Computed values

HfNbTi3C5 (R3m), neutral H interstitial, 40-atom cell
functional: DFT-PBEsol
density of states within about 0.4 eV of the Fermi level: 0.232 states/eV per atom

Mo5N3W (P3m1, #156), neutral V_Mo (site 1 of 5), calculated in a cell of 36 atoms
functional: DFT-HSE06
density of states within about 0.4 eV of the Fermi level: 0.415 states/eV per atom

Mo3S4Se4Sn (P3m1, #156), P_S (site 2 of 4), 1 out of 12
functional: SG4
density of states within about 0.4 eV of the Fermi level: 0.213 states/eV per atom

Ni4Cu (C2/m)
functional: PBEsol+SOC
density of states within about 0.4 eV of the Fermi level: 1.441 states/eV per atom
largest spin moment on one atom: 0.576 μB
largest orbital moment on one atom, in size: 0.043 μB

B5CSi4Ti10 (Pm, #6)
functional: DFT (LDA)
density of states within about 0.4 eV of the Fermi level: 0.492 states/eV per atom

CoRuTaTi (Pmmm, #47), Mn_Ta, 1 out of 8
functional: r2SCAN+rVV10
density of states within about 0.4 eV of the Fermi level: 0.479 states/eV per atom
spin polarisation near the Fermi level: 48.84 %
net spin moment of the cell: 16.38 μB
largest spin moment on one atom: 3.845 μB

GaHf4InN2 (P-6m2, #187), B_N, 1 out of 8
functional: DFT-PBEsol
density of states within about 0.4 eV of the Fermi level: 0.326 states/eV per atom

CuRh3Y2 (R-3m, #166), neutral V_Rh, calculated in a cell of 24 atoms
functional: DFT-HSE06
density of states within about 0.4 eV of the Fermi level: 0.522 states/eV per atom

In3Te4 (R-3m, #166)
functional: rVV10
density of states within about 0.4 eV of the Fermi level: 0.308 states/eV per atom

K2O6RuSc (Fm-3m, #225), neutral V_O, calculated in a cell of 40 atoms
functional: DFT-PBEsol
density of states within about 0.4 eV of the Fermi level: 0.455 states/eV per atom

AlHf2N (R-3m, #166)
functional: DFT-r2SCAN
density of states within about 0.4 eV of the Fermi level: 0.330 states/eV per atom

Pd5Pt (P-6m2, #187), Cd_Pd (site 2 of 3), 1 out of 45
functional: DFT-r2SCAN
density of states within about 0.4 eV of the Fermi level: 1.700 states/eV per atom

B2 AlCo (Pm-3m, #221), Ni_Al, 1 out of 16
functional: mBEEF
density of states within about 0.4 eV of the Fermi level: 0.401 states/eV per atom

Mo8Si6TaV (C2, #5)
functional: DFT-PBEsol
density of states within about 0.4 eV of the Fermi level: 0.631 states/eV per atom

Au4Ag7 (P-6m2), Cd substituting for Au (11-fold site), 1 in 16
functional: MS-B86bl
density of states within about 0.4 eV of the Fermi level: 0.286 states/eV per atom

LiMg2Ni3H9 (P-3m1)
functional: DFT-HSE06
density of states within about 0.4 eV of the Fermi level: 0.107 states/eV per atom

GaRhV6 (Pm-3, #200), neutral Vac_Ga, calculated in a cell of 32 atoms
functional: DFT-r2SCAN
density of states within about 0.4 eV of the Fermi level: 1.037 states/eV per atom

Ir2O6Sr (P-31m, #162)
functional: DFT-r2SCAN
density of states within about 0.4 eV of the Fermi level: 0.583 states/eV per atom
spin polarisation near the Fermi level: 10.22 %
largest spin moment on one atom: 0.597 μB

C2P2Ti3V (P3m1, #156)
functional: DFT-r2SCAN
density of states within about 0.4 eV of the Fermi level: 0.437 states/eV per atom

Ti2CrIr (P4/mmm), Pt substituting for Ir, 1 in 8
functional: DFT-r2SCAN
remark: doubtful: the cells may be in different spin or electronic states, so their differences needn't come from the stated change
density of states within about 0.4 eV of the Fermi level: 0.606 states/eV per atom
net spin moment of the cell: 6.377 μB

InPd2Sr5 (Fmmm, #69), Ba_Sr (3-fold site), 1 out of 20
functional: DFT-r2SCAN
density of states within about 0.4 eV of the Fermi level: 0.516 states/eV per atom

MoNi2W (P4/mmm, #123)
functional: DFT-PBEsol
density of states within about 0.4 eV of the Fermi level: 0.960 states/eV per atom

Rh3Sn2Y (P6mm, #183)
functional: SCAN+rVV10
density of states within about 0.4 eV of the Fermi level: 0.316 states/eV per atom

Ge3Si10Sn (R3m, #160), neutral V_Ge (site 1 of 3), calculated in a cell of 42 atoms
functional: GFN1-xTB (tight binding)
density of states within about 0.4 eV of the Fermi level: 0.181 states/eV per atom

Lu2Pt (Pnma, #62)
functional: vdW-DF-C09
density of states within about 0.4 eV of the Fermi level: 0.850 states/eV per atom

Co7Al11Ge (P1), close pair
functional: vdW-DF2
density of states within about 0.4 eV of the Fermi level: 0.517 states/eV per atom

GaPuZn (Imma, #74)
functional: DFT-HSE06
density of states within about 0.4 eV of the Fermi level: 0.529 states/eV per atom
spin polarisation near the Fermi level: 32.61 %
largest spin moment on one atom: 5.091 μB

Ru4Rh3Co5 (P3m1), Pt substituting for Co (site 5 of 5), 20% Pt
functional: DFT-PBEsol
density of states within about 0.4 eV of the Fermi level: 1.170 states/eV per atom
spin polarisation near the Fermi level: 0.68 %
net spin moment of the cell: 5.838 μB
largest spin moment on one atom: 1.740 μB

InSb-IV (Cmcm, #63), Se_Sb (6-fold site), 1 out of 12
functional: DFT (LDA)
remark: doubtful
density of states within about 0.4 eV of the Fermi level: 0.368 states/eV per atom

Al2InZr (I-4m2, #119)
functional: DFT-r2SCAN
density of states within about 0.4 eV of the Fermi level: 0.332 states/eV per atom

BaFeNiP2 (C2, #5), neutral V_Fe, calculated in a cell of 30 atoms
functional: DFT-r2SCAN
density of states within about 0.4 eV of the Fermi level: 0.513 states/eV per atom
spin polarisation near the Fermi level: 5.30 %
net spin moment of the cell: 1.418 μB
largest spin moment on one atom: 2.397 μB

CrMn2Te6Ti (R3, #146), neutral Te_Mn (next to 6 Te and 1 Ti), calculated in a cell of 30 atoms
functional: DFT-PBEsol
density of states within about 0.4 eV of the Fermi level: 0.704 states/eV per atom
spin polarisation near the Fermi level: 2.85 %
net spin moment of the cell: 2.65 μB
largest spin moment on one atom: 3.205 μB